formula	space group	system	experiment	theory	work function φ [eV]
hexagonal Hf2TlN(10-10)	P63/mmc	-	-	r2SCAN	3.6
V<sub>2</sub>Ru(110) slab	I4/mmm	-	-	r2SCAN	4.6
CuSi(015) slab	Immm	-	-	PBEsol	4.6
α-Pt<sub>2</sub>Si(112) slab	-	-	Pt2Si (I4/mmm): work function = 5.6 eV	r2SCAN+rVV10	5.3
Pd<sub>5</sub>GaAl<sub>2</sub>(101) slab	I4/mmm	-	-	r2SCAN	4.6
C14 ZrOs<sub>2</sub>(21-30) slab	-	-	-	r2SCAN	4.3
MnFeGe	P-3m1	(01-12) surface	-	r2SCAN	4.4
CuSbSe(110) slab	Pmn2<sub>1</sub>	-	-	r2SCAN	4.7
Sc<sub>2</sub>BiTe(10-10) slab	P6<sub>3</sub>/mmc	-	-	r2SCAN	3.9
Y<sub>3</sub>SCl<sub>3</sub>(0001) slab	R-3	-	-	r2SCAN+rVV10	3.7
ThAuAl<sub>2</sub>(011) slab	Cmcm	-	-	r2SCAN	3.9
LiTiIrAl(110) slab	F-43m	-	-	r2SCAN	4.2
NbSi	Pnma	(210) surface	-	r2SCAN	4.4
NbAu<sub>2</sub>(11-20) slab	P6/mmm	-	-	r2SCAN	5.1
TiTa<sub>6</sub>W<sub>5</sub>(100) slab	Immm	-	-	r2SCAN+rVV10	4.9
Tl	Fm-3m	(001) surface	Tl (P63/mmc): work function = 3.8 eV (photoelectric)	r2SCAN	3.5